Simulation summary

zinc-blende InP (F-43m), Zr replacing In (ZrIn), charge state +1 by PBEsol => distance between Zr and its 4 nearest P neighbours 2.53 Å, Zr–P stretching force constant for the 4 nearest P neighbors 7.5 eV/Å²
zinc-blende BP (F-43m), Zr on B's site, charge +1, Zr relaxed off the site by HSE06 (remark: from a small supercell, whose images affect the defect strongly) => distance r(Zr–P) to the 3 nearest P atoms adjacent to Zr or to its site before relaxation 2.32 Å, Zr–P stretching force constant for the 3 nearest P atoms among the neighbors of Zr and of its initial site 18.0 eV/Å², distance r(Zr–B) to the 3 nearest B atoms adjacent to Zr or to its site before relaxation 2.57 Å, Zr–B stretching force constant for the 3 nearest B atoms among the neighbors of Zr and of its initial site 3.0 eV/Å², 4th shortest Zr···P contact distance among P atoms adjacent to Zr or to its initial position 2.73 Å, longitudinal spring constant between zirconium and its 4th nearest phosphorus atom among the neighbors of its relaxed and initial positions 4.8 eV/Å²